{"compound": "Th2PO2", "space_group": "P-3m1", "method": "GGA-PBEsol", "net magnetization [Bohr magnetons per atom]": 0.00}
{"compound": "ScHfBi2", "space_group": "P-3m1", "system": "(10-10)-oriented surface", "method": "r²SCAN", "adsorption energy of intact NH3 (r²SCAN) [eV]": -1.21}
{"compound": "AgIrO3", "space_group": "F-43m", "method": "r²SCAN", "formation enthalpy [eV/atom]": -0.62}
{"compound": "LiY2AgTe4", "space_group": "P3m1", "method": "r2SCAN+rVV10", "bulk modulus K [GPa]": 40}
{"compound": "Zr12Ge5C8", "space_group": "P-62m", "method": "r²SCAN", "cell volume per atom [Å³ per atom]": 15.7}
{"compound": "CsTbTeCl2", "space_group": "P4/mbm", "system": "(100)-oriented surface", "method": "r2SCAN+rVV10", "remark": "4f levels left out", "χ (semilocal DFT) [eV]": 3.37, "ionisation potential from a semi-local functional [eV]": 5.27}
{"compound": "LiCaAs", "space_group": "Pnma", "method": "r2SCAN+rVV10", "bulk modulus K [GPa]": 47}
{"compound": "CsRbTlAlS4", "space_group": "C2", "system": "Be_Al", "method": "the study of a defect (r2SCAN, against HSE06's band edges)", "dopant defect formation energy with E_F at the centre of the gap [eV]": 0.67}
{"compound": "Ba3Sn2Te6", "space_group": "R-3c", "system": "interstitial H", "method": "r2SCAN, against HSE06's band edges", "formation energy of H_i⁺ at the VBM [eV]": 0.56}
{"compound": "LiHfGeTaO6", "space_group": "R3m", "method": "r²SCAN", "mass density [g/cc]": 6.71, "cohesion energy [eV/atom]": 6.39}
{"compound": "Ho3Ni6Si2", "space_group": "Im-3m", "method": "r²SCAN", "bulk modulus K [GPa]": 134}
{"compound": "In3GaO6", "space_group": "R-3", "system": "(21-31)-oriented surface", "method": "r²SCAN", "γ_surf [J/m²]": 1.26}
{"compound": "Ga4O5", "space_group": "C2/m", "method": "r²SCAN", "formation enthalpy [eV/atom]": -1.80}
{"compound": "Mg2PdO4", "space_group": "Imma", "method": "r2SCAN+rVV10", "cell volume per atom [Å³ per atom]": 10.8}
{"compound": "Ca33Mn4GeO38", "space_group": "R3", "method": "r2SCAN+U", "mass density [g/cc]": 3.60, "E_hull (compound itself excluded from the hull) [meV atom⁻¹]": 38}
{"compound": "BaNb2O4", "space_group": "Pbcm", "system": "gap: HSE06, wavelength: 589, thickness: 500", "method": "an independent-particle absorption spectrum (r2SCAN, shifted to HSE06's gap)", "calculated optical absorption edge minus bandgap [eV]": 0.13, "RI at 589 nm": 2.97, "birefringence (λ = 589 nm)": 1.101}
{"compound": "Ni15Au6Si", "space_group": "P3", "system": "(0001)-oriented surface, slab: large", "method": "r²SCAN", "DFT-r2SCAN adsorption energy of atomic oxygen [eV]": 2.66, "ΔE_OOH* (r2SCAN) [eV]": 4.44, "r2SCAN adsorption energy of O relative to that of OOH [eV]": -1.78}
{"compound": "SbB3O6", "space_group": "P2_13", "method": "r²SCAN", "cell volume per atom [Å³ per atom]": 39.9}
{"compound": "RaB6", "space_group": "Pm-3m", "method": "the study of doping limits (r2SCAN+rVV10, against HSE06's band edges)", "E_F − E_V at the p-type doping limit [eV]": -1.28, "n-type doping limit below the conduction band minimum [eV]": -2.92}
{"compound": "Zn23SnTe24", "space_group": "P-4m2", "method": "r2SCAN+rVV10", "cell volume per atom [Å³ per atom]": 28.8}
{"compound": "strontium triarsenide", "space_group": "C2/m", "method": "r2SCAN+rVV10", "net magnetization [Bohr magnetons per atom]": 0.00}
{"compound": "Cd4(OH)ICl2F4", "space_group": "R-3m", "method": "HSE06+D3", "formation enthalpy [eV/atom]": -1.62}
{"compound": "CaAu2Ge2", "space_group": "I4/mmm", "system": "(103)-oriented surface", "method": "r²SCAN", "γ_surf [J/m²]": 0.59}
{"compound": "KSr2Ti3ON5", "space_group": "P4/nmm", "method": "r²SCAN", "cell volume per atom [Å³ per atom]": 14.6}
{"compound": "Gd7Rh17", "space_group": "P-43m", "system": "(111) surface", "method": "r²SCAN", "γ_surf [J/m²]": 1.85}
{"compound": "Ti2PSe2", "space_group": "P63/mmc", "method": "r²SCAN", "formation enthalpy [eV/atom]": -1.28}
{"compound": "BaAl3O(BO3)3", "space_group": "P2_13", "method": "r²SCAN", "formation enthalpy [eV/atom]": -2.98}
{"compound": "PbSi31", "space_group": "I-43m", "method": "r²SCAN", "bulk modulus K [GPa]": 93}
{"compound": "Cd4ZnO5", "space_group": "R3m", "method": "r²SCAN", "shear modulus μ [GPa]": 17, "Young's modulus [GPa]": 49}
{"compound": "TiSi2O6", "space_group": "Cc", "method": "r²SCAN", "formation enthalpy [eV/atom]": -3.06}
{"compound": "Mo3In", "space_group": "Pm-3n", "method": "r²SCAN", "cell volume per atom [Å³ per atom]": 16.5}
{"compound": "AlWO4", "space_group": "P2_1/c", "method": "r2SCAN+U", "average linear thermal expansion coefficient at 300 K from r2SCAN+U in the full quasi-harmonic approximation [ppm/K]": 4.2, "degree of cancellation of the positive thermal expansivity contribution by negative-γ phonon modes at T = 300 K (Hubbard-corrected r2SCAN) [%]": 0.00}